Crystal & Symmetry & Case & Theory & Remark & Result \\
\hline
CaWF₆ & P312, #149 & - & r2SCAN & doubtful: differences from other cells or methods may come from unequal k-meshes, smearings or other settings; without LO-TO splitting & top zone-centre optical mode 632 cm⁻¹ \\
LiLu₂RuO₆ & P2₁/c, #14 & - & SOGGA & doubtful: the gap is so narrow that the bands may be crossed or inverted & calculated band gap 0.12 eV \\
CaSbO₂Cl & P2₁/m, #11 & -1% biaxial strain in the (001) plane & evGW@r2SCAN & - & calculated direct gap Eg,dir 6.099 eV \\
Ru₇Pt & Fmm2, #42 & - & PBEsol & - & minimum optical phonon frequency ω_min at the Γ point (imaginary modes negative) 128.2 cm⁻¹; electron-phonon interaction constant lambda 0.468; electron MFP at 300 K 6.110 nm \\